C2INO (P-1), pressure: 4 GPa / HSE06+D3 / length of lattice vector a 3.811 Å / unit-cell edge length b 6.839 Å / unit cell dimension c 7.217 Å / density 3.560 g/cm³ / mean nearest-neighbor separation 1.356 Å / shortest bond length from C to its first coordination sphere 1.153 Å
Ga4AuAgCa6 (I4/mmm) / r2SCAN / formation enthalpy -0.50 eV atom⁻¹
CrAu2O2 (P-3m1), +0.5% equibiaxial strain in (0001) / HISS (remark: doubtful) / average DOS within approximately ±0.2 eV of the Fermi level 0.152 states/eV per atom
BaGe2 (R-3m) / PBEsol / average DOS within approximately ±0.2 eV of the Fermi level 0.235 states/eV per atom / average Fermi velocity 4.062 10⁵ m/s / unscreened plasma frequency along c 2.237 eV / ρλ along the c-axis 51.28 10⁻¹⁶ Ω m²
cubic InP (F-43m), ε_[110] = +0.8%, uniaxial / r2SCAN / density 4.682 g/cm³ / mean nearest-neighbor separation 2.558 Å / shortest bond length from In to its first coordination sphere 2.558 Å / maximum first-shell bond length around indium 2.563 Å / mean transverse normal strain -0.221 %; vs measured: unstrained InP (F-43m): density 4.79 g/cm³ (300 K)
GeTiO4 (Cc), -2% equibiaxial strain in (100) / SevenNet-0 (machine-learned potential) (remark: without LO-TO splitting) / highest optical phonon frequency at Γ 980 cm^-1
InAl3PAs3 (Pmm2), at 8 GPa / evGW@r2SCAN / computed direct gap Eg,dir 2.115 eV
Ni4CaS4O4 (C2/m) / PBEsol / bulk elastic modulus 98 GPa